First-principles data

CaMg6Cu6 in C2/m by PBEsol -> density of electronic states g(E) within roughly 0.4 eV on either side of the Fermi level 0.414 states/eV per atom